Calculated properties

Compound	Space group	Case	Method	Remark	Result	measured
yttrium lutetium aluminum oxide YLuAl₂O₆	I4̄2m, #121	-	PBE+rVV10L	-	calculated direct gap E_g,dir 3.804 eV	-
lutetium aluminum nitride LuAl₃N₄	P3m1, #156	-	GGA-PBEsol	-	ε(0) 10.1	-
strontium calcium ruthenium oxide SrCaRu₂O₆	I4̄2m, #121	-	GGA-PBEsol	-	electronic density of states near the Fermi level (within about 0.2 eV) 0.612 states/eV per atom; spin polarisation near the Fermi level -20.16 %; highest spin magnetic moment among all atomic sites 0.824 Bohr magnetons	-
MoSTe	P-3m1	-	PBE+D3(BJ)	-	volume per atom 20.5 Å³/atom	-
ordered ZnS₀.₅Se₀.₅	P4̄m2, #115	P4̄m2 site ordering, fraction of unlike pairs = 33%	GGA-PBEsol	-	unit cell dimension a 3.890 Å; cell parameter along the c axis 10.98 Å; ρ_calc 4.831 g cm⁻³; average distance from each atom to its closest neighbor 2.370 Å	-
tungsten sulfide WS₂	-	sheet, uniaxial Δa/a_0 = +1.5%, with a the shortest lattice vector	LDA	-	IP 5.87 eV	-
MgGeO₃	R32, #155	(112̄0) in-plane biaxial strain of -1.6%	r²SCAN	-	relative change in the (112̄0) interplanar spacing 1.130 %	-
ZnHgSTe	R3m, #160	-	LDA	-	enthalpy of formation -0.29 eV atom⁻¹	-
manganese cobalt nickel phosphide Mn₂CoNiP₂	Pmn2₁, #31	(001) biaxial strain, ε_∥ = +4.5%, ε_⊥ = 0	MACE-MPA-0 (machine-learned potential)	-	strain energy 38.21 meV atom⁻¹; avg. in-plane stress (+ = tension) 10.67 GPa	-
ruthenium cobalt silicide RuCo₂Si₆	P3̄m1, #164	-3% uniaxial strain parallel to [0001]	GGA-PBE	-	calculated E_gap 0.00 eV	-
potassium silver aluminum fluoride KAgAlF₅	Pmmm, #47	-	GGA-PBEsol	-	volume per atom 15.0 Å³/atom	-
CoAlCu₂ intermetallic	P4mm, #99	constrained to the CoNiCu₂ lattice	GGA-PBEsol	-	electronic density of states near the Fermi level (within about 0.2 eV) 0.738 states/eV per atom; spin polarisation near the Fermi level -43.33 %; highest spin magnetic moment among all atomic sites 0.515 Bohr magnetons; ħω_p (directional average) 5.373 eV; ω_p (basal plane) 5.555 eV; bare c-axis plasma frequency ω_p,c 4.990 eV	-
ordered Sn₀.₅Ge₀.₅S₂	I4̄, #82	-	GGA-PBEsol	-	hole effective mass m_h* harmonically averaged over directions 0.549 m0	-
beryllium cadmium zinc telluride BeCd₄Zn₃Te₈	Pm, #6	-	PBE+D3(BJ)	-	calculated direct gap E_g,dir 1.346 eV	-
Ni₃CoGe₂Si₂	Pmm2, #25	-3.6% uniaxial strain parallel to [010]	r²SCAN	doubtful: the k-mesh, or the interpolation on it, may be too coarse	strain energy 0.237 meV atom⁻¹	-
ordered Hf₀.₅Zr₀.₅O₂	I4₁/a, #88	-	GGA-PBEsol	-	enthalpy of formation -3.57 eV atom⁻¹	-
hexagonal BN	-	+1.6% uniaxial strain parallel to [112̄0]	rev-vdW-DF2	doubtful	hole effective mass m_h* harmonically averaged over directions 1.167 m0	-
Sr3PbTi2O9	P-3m1	-	optB86b-vdW	-	hole effective mass m_h* harmonically averaged over directions 1.117 m0	-
strontium calcium tin oxide Sr₂CaSn₃O₉	P4/mmm, #123	4.5 GPa	CHGNet 0.3.0 (machine-learned potential)	-	volume per atom 13.4 Å³/atom	-
GeSi2O6	C2	+2.4% biaxial strain in the (010) plane	GGA-PBE	-	unit cell dimension a 9.013 Å; b-axis lattice constant 4.965 Å; cell parameter along the c axis 5.720 Å; ρ_calc 2.917 g cm⁻³; average distance from each atom to its closest neighbor 1.658 Å; d_min(Si–first shell) 1.639 Å	-
α-Ga₂O₃	R3̄c, #167	-	AM05	-	calculated E_gap 2.38 eV	band gap = 5.1 eV (α, corundum)
SnSSe	P3̄m1, #164	-	r2SCAN+D3(BJ)	-	single-crystal elastic constant C33 29.15 GPa; single-crystal elastic constant C44 9.34 GPa; ν_VRH 0.242	-
indium aluminum nitride In₅AlN₆	Cm, #8	+1.5% uniaxial strain parallel to [100]	PBE0@PBE	doubtful: the smearing may have much effect on the result	calculated E_gap 1.60 eV	-
TaRu intermetallic	P4/mmm, #123	P4/mmm before relaxation	PET-OMAD-S (machine-learned potential)	-	enthalpy of formation -0.31 eV atom⁻¹	-
Pt3Au	Pm-3m	on the lattice of Fe3Au	PET-OMat-S (machine-learned potential)	-	B_0 548 GPa	-
Ni₃PdGe₂Si₂	Pm, #6	-	GGA-PBE	-	volume per atom 13.7 Å³/atom	-
bcc Ca	-	-	GGA-PBEsol	-	ρ_calc 1.644 g cm⁻³; average distance from each atom to its closest neighbor 3.747 Å; unit cell dimension a 4.326 Å; average distance from the Ca site to its 8 nearest neighbors 3.747 Å	density = 1.52 g/cm³ (bcc, 753 K), a = 4.48 Å (β, bcc, high-temperature phase)
BaTeF₆	Fdd2, #43	-1% uniaxial strain parallel to [010]	r²SCAN	doubtful	hole effective mass m_h* harmonically averaged over directions 4.508 m0	-
Ti₃HfSi₂Ge₂	Pm, #6	-	GGA-PBE	-	enthalpy of formation -0.66 eV atom⁻¹	-
magnesium zinc oxide MgZn₅O₆	P3m1, #156	(0001) in-plane biaxial strain of -1%	GGA-PBE	-	calculated E_gap 0.96 eV	-
VMoS₃Te	P3m1, #156	(0001) in-plane biaxial strain of +2.4%	PBE+D3(BJ)	-	unit cell dimension a 3.318 Å; cell parameter along the c axis 11.94 Å; ρ_calc 5.406 g cm⁻³; average distance from each atom to its closest neighbor 2.450 Å; d_min(Te–first shell) 2.716 Å; largest Te–ligand distance in the first coordination shell 2.716 Å	-
titanium iridium silicide TiIrSi₂	P4/mmm, #123	-	WC	-	electronic density of states near the Fermi level (within about 0.2 eV) 0.537 states/eV per atom; average v_F 4.175 10⁵ m/s	-